Calculated properties

When a neutral Se-on-Sb antisite (5-fold site) in KSb2Se4 (P-1) (28-atom cell) is calculated with r²SCANh (remark: doubtful), the calculated widest gap near the Fermi level is 0.829 eV.
When the hafnium cobalt silicide HfCoSi3 (No. 65) is calculated with PBEsol, the density of states within about 0.2 eV of the Fermi level is 0.276 states/eV per atom, the shear modulus (Hill average) is 97.25 GPa, the Young's modulus (Hill average) is 244.7 GPa, the Poisson's ratio (Hill average) is 0.258, the longitudinal speed of sound in a polycrystal is 6.353 km/s and the transverse speed of sound in a polycrystal is 3.629 km/s.
When a neutral Li interstitial defect in strontium bismuth hafnium oxide SrBi2HfO6 (No. 146) (30-atom supercell, elemental reference states) is calculated with PBEsol, the formation energy is 0.22 eV.
We ran PBEsol on the palladium tin antimonide Pd2Sn4Sb (No. 166) and found that its elastic constant C33 is 103.4 GPa, its elastic constant C44 is 18.24 GPa, its Poisson's ratio (Hill average) is 0.396, its longitudinal speed of sound in a polycrystal is 3.600 km/s, its transverse speed of sound in a polycrystal is 1.496 km/s and its elastic Debye temperature is 175.5 K.
When the (100) surface of CrNi4 (I4/m) (8.3 Å film) is calculated with optB88-vdW (remark: doubtful), the calculated band gap is 0.00 eV.
When the iron nitride FeN2 (No. 58) is calculated with PBEsol, the longitudinal speed of sound in a polycrystal is 9.845 km/s, the transverse speed of sound in a polycrystal is 5.874 km/s and the elastic Debye temperature is 995.5 K.
When a (10-10) film of Mg3Ir2PdIn3 (about 13 Å thick (on the ordered crystal's own axes), with Al for the outermost In) is calculated with SOGGA, the work function is 4.01 eV.
When the (11-20) surface of SrZnOTe (P63mc) (4.2 Å film) is calculated with N12, the calculated smallest direct gap is 2.667 eV.
We ran MS-PBEl on the Ti-Ag-Cu compound TiAgCu4 (No. 216) and found that its density of states within about 0.4 eV of the Fermi level is 0.570 states/eV per atom.
We ran HSE06 on a neutral Ir vacancy in BaIr4Ge6 (I-42m) (33-atom cell, from the pure elements) (remark: doubtful: it includes the strain energy of another functional's geometry) and found that its formation energy is 2.59 eV.
When the Ru-Cu-Rh-Pt compound Ru10CuRh5Pt4 (No. 8) (middle dopant pair) is calculated with r2SCAN (remark: doubtful), the interaction energy of the pair (negative for attraction) is -0.017 eV.
We ran HSE12 on the (110) surface of ScPdIn2 (C2/m) (11.2 Å film) and found that its calculated band gap is 0.00 eV.
We ran PET-MAD-S 1.6 (machine-learned potential) on Ra substituting for Ba (site 1 of 3) in barium antimonide Ba5Sb4 (No. 14) (1/20 substitution) and found that its substitution energy is 0.45 eV.
We ran HSE06 on the magnesium tin telluride MgSn5Te6 (No. 12) and found that its calculated widest gap near the Fermi level is 0.458 eV and its calculated gap between filled and empty levels is 0.458 eV.
When a neutral missing C atom (site 2 of 4) in ordered W1.5Mo0.5C (No. 10) (supercell of 36 atoms) is calculated with HSE06, the density of states within about 0.4 eV of the Fermi level is 0.399 states/eV per atom.
We ran MACE-MPA-0+D3(BJ) (machine-learned potential) on a neutral missing Co atom (11-fold site) in hafnium cobalt silicide Hf2Co12Si7 (No. 174) (42-atom supercell, elemental reference states) and found that its formation energy is 1.46 eV.